Computed values

compound	space group	system	method	remark	axial component b of the ¹⁸¹Ta hyperfine tensor (A∥ = A_iso + 2b) [MHz]
ferroelectric orthorhombic HfO2	-	substitutional Ta on the Hf site paired with substitutional Y on the Hf site, charge -1, spin 1/2, about C1 symmetry, nucleus: Ta with 7 O at 1.95 to 2.29 Å, part of the defect and with the most spin	HSE	transition-metal guests' couplings missed their lab check; the electron may be partly the host's own; the orbital term is left out, and may be large; the isotropic part lacks core polarization; in a test radical the isotropic part was over 25% off the all-electron value	-76.3
zinc-blende SiGe	F-43m, no. 216	substitutional Ta on the Si site, an ordered alloy, charge 0, spin 1/2, about D2d symmetry, nucleus: Ta with 4 Ge at 2.53 Å, part of the defect and with the most spin	PBEsol on HSE06 geometries	transition-metal guests' couplings missed their lab check; the orbital term is left out, and may be large; the isotropic part lacks core polarization	-40.9